{"formula": "Sc3ZnS", "sg": "No. 63", "xc": "DFT-PBEsol", "volume per atom [Å³/atom]": 19.4}
{"formula": "InSc2Al4N7", "sg": "No. 160", "case": "(0001) plane strained biaxially by +2%, remaining dimensions unchanged", "xc": "GW (G0W0 from HSE06)", "computed electronic band gap [eV]": 2.96}
{"formula": "La6LuSe8", "sg": "No. 225", "xc": "PET-OMat-S (machine-learned potential)", "remark": "without LO-TO splitting", "highest phonon wavenumber at q = 0 (without LO–TO splitting) [1/cm]": 180}
{"formula": "FeV2TeS5", "sg": "No. 8", "xc": "DFT (r2SCAN)", "computed electronic band gap [eV]": 0.00}
{"formula": "Ba4SiGe3", "sg": "No. 8", "case": "uniaxial strain ∥ [010]: +0.8%", "xc": "hybrid DFT (HSE06)", "volume per atom [Å³/atom]": 32.9}
{"formula": "NiAl3", "sg": "No. 47", "case": "(001)-plane biaxial strain: -0.8%", "xc": "SCAN", "volume per atom [Å³/atom]": 13.7}
{"formula": "Fe5GaPb2", "sg": "No. 139", "xc": "DFT-PBEsol", "volume per atom [Å³/atom]": 14.6}
{"formula": "Rh3Ni5", "sg": "I-4m2", "xc": "rMS-RPBEl", "density of states within about 0.2 eV of the Fermi energy [states/eV per atom]": 1.322, "spin polarization around the Fermi energy [%]": -29.08, "highest spin moment of any atom [μ_B]": 0.826}
{"formula": "C5H9I4Hg2NO2", "sg": "No. 1", "xc": "r2SCAN+D3(BJ)", "ΔH_f [eV atom⁻¹]": -0.46}
{"formula": "SnSi4C3Ge2", "sg": "No. 44", "xc": "DFT (r2SCAN)", "computed electronic band gap [eV]": 0.00}
{"formula": "YZn2SbO6", "sg": "R3", "xc": "DFT-PBEsol", "electron effective mass [m_e]": 0.30}
{"formula": "anti-CdI2-type Ti2O", "xc": "RPA@r2SCAN", "ΔH_f [eV atom⁻¹]": -1.93}
{"formula": "Mg3SnSi2O8", "sg": "C2/m", "xc": "DFT (r2SCAN)", "volume per atom [Å³/atom]": 12.0}
{"formula": "VCo5Ga6", "sg": "No. 71", "xc": "DFT-PBEsol", "unit-cell parameter a [Å]": 4.034, "lattice constant b [Å]": 5.850, "length of lattice vector c [Å]": 12.11, "ρ_calc [g/cm³]": 8.879, "mean NN distance [Å]": 2.460, "minimum first-shell distance around V [Å]": 2.544}
{"formula": "Mo2CrPdN", "sg": "No. 123", "xc": "MACE-MPA-0 (machine-learned potential)", "bulk elastic modulus [GPa]": 242}
{"formula": "Au6In5", "sg": "C2/m", "case": "-1.5% uniaxial strain along [100]", "xc": "DFT-PBEsol", "computed electronic band gap [eV]": 0.00}